Computed values

tungsten(IV) sulfide, neutral W vacancy in a sheet, supercell of 36 atoms by DFT (PBEsol) => IP 5.6 eV
Si3Ge2Sn [P3m1], (11-20) slab, d_slab = 6.0 Å, hydrogen termination by DFT (PBEsol) => film thickness t between the outermost non-hydrogen atom centers 4.262 Å, d_min (non-H atoms only) 2.346 Å
muriate of potash, (110) slab, thickness t = 15.8 Å by r2SCAN meta-GGA => EA 0.9 eV; vs measured: KCl (Fm-3m): electron affinity 0.413 eV
KCs3Cl4 [Pm-3m] by DFT (PBE) => maximum phonon frequency at Γ (simulation cell) 115.0 cm-1, formation energy referenced to the Fm-3m phases of KCl and CsCl 24.18 meV atom⁻¹, VRH shear modulus G 6.60 GPa, Young's modulus E in the Hill approximation 16.96 GPa, Poisson's ratio (Voigt–Reuss–Hill average) 0.285, aggregate compressional wave velocity V_P 2.765 km/s
SnSi2Ge3 [Cm], (010) slab, d_slab = 4.0 Å, hydrogen termination by DFT (PBE) => EA 2.7 eV
2H-MoS2 [P63/mmc], In substituting for Mo, under +1% of biaxial strain in the (0001) plane, 1 in 8 by DFT-LDA => calculated E_gap (HOMO-LUMO) 0.000 eV
Li2Ga2AlGe [P1], Zn substituting for Ga (site 3 of 4), 1 in 8 by DFT (PBE) => near-Fermi-level density of states (DOS, window half-width ≈ 0.4 eV) 0.294 states/eV per atom
cerussite (lead(II) carbonate) [Pnma], (010) slab, thickness t = 10.5 Å by MACE-MPA-0 (machine-learned potential) => specific surface energy 0.3 J m-2